[r2SCAN meta-GGA] low-density amorphous InGaZnO4 (5.53 g/cm³), O atom (bonded to 2 In and 1 Zn; 2.02 Å from the defect) at interstitial H (charge +1; as a hydroxyl; nearest metals Zn at 2.4 Å, Zn at 2.4 Å, Zn at 2.4 Å, Ga at 2.4 Å and In at 2.7 Å) (remark: such values missed their lab check; a learned potential made the glass): C_Q (e²qQ/h) of ¹⁷O = 4.26 MHz, asymmetry parameter of the nuclear quadrupole interaction = 0.37